Calculated properties

When a defect pair of Ba substituting for Hf and a vacancy on the O sublattice in monoclinic HfO2 (P2_1/c) (charge -3, spin 1/2, on the O site with 3 Hf at a mean 2.08 Å, about C1 symmetry, nucleus: Ba with 7 O at 2.39 to 3.08 Å, part of the defect, 3.39 Å from the atom with the most spin) is calculated with DD-PBE0 on HSE06 geometries (remark: the isotropic part lacks core polarization), the isotropic ¹³⁷Ba hyperfine coupling a is -2.56 MHz and the anisotropic ¹³⁷Ba hyperfine parameter b (A∥ = a + 2b) is 8.01 MHz.